First-principles data

r²SCAN predicts that Ca3YRhO6 in R-3c has a gap slope with pressure of 12.8 meV/GPa, a theoretical gap slope with log volume of -1.59 eV, a theoretical least direct gap slope with log volume of -1.79 eV and a hydrostatic bulk modulus of 125 GPa.
r²SCAN+rVV10 gives BaCu2Te2 in Pnma, No. 62 a gap slope with pressure of -39.0 meV/GPa, a theoretical gap slope with log volume of 2.14 eV, a theoretical least direct gap slope with log volume of 1.96 eV and a hydrostatic bulk modulus of 54.7 GPa.
r²SCAN+rVV10 gives Na6PbBr8 in Fm-3m, No. 225 a gap slope with pressure of -52.9 meV/GPa, a theoretical gap slope with log volume of 1.06 eV, a theoretical least direct gap slope with log volume of 0.46 eV and a hydrostatic bulk modulus of 20.1 GPa.
r²SCAN+U predicts that Ni2FeSbO6 in R3, No. 146 has a gap slope with pressure of 0.6 meV/GPa, a theoretical gap slope with log volume of -0.13 eV, a theoretical least direct gap slope with log volume of -0.02 eV, a log moment slope with log volume of 0.06 and a hydrostatic bulk modulus of 199 GPa.
r²SCAN predicts that Ba2Ga2SiO7 in P21, No. 4 has a gap slope with pressure of 39.6 meV/GPa, a theoretical gap slope with log volume of -3.77 eV, a theoretical least direct gap slope with log volume of -3.26 eV and a hydrostatic bulk modulus of 95.0 GPa.
r²SCAN+U predicts that Ca2NiIrO6 in C2/m has a gap slope with pressure of -2.9 meV/GPa, a theoretical gap slope with log volume of 0.44 eV, a theoretical least direct gap slope with log volume of 0.46 eV, a log moment slope with log volume of 0.26 and a hydrostatic bulk modulus of 153 GPa.
r²SCAN+U gives MgCrSF5 in P-1 a gap slope with pressure of 7.7 meV/GPa, a theoretical gap slope with log volume of -0.39 eV, a theoretical least direct gap slope with log volume of -0.76 eV, a log moment slope with log volume of 0.02 and a hydrostatic bulk modulus of 51.0 GPa.
r²SCAN+rVV10 gives Hg2CdS3 in Cc, No. 9 a gap slope with pressure of 25.9 meV/GPa, a theoretical gap slope with log volume of -1.61 eV, a theoretical least direct gap slope with log volume of -1.61 eV and a hydrostatic bulk modulus of 62.4 GPa.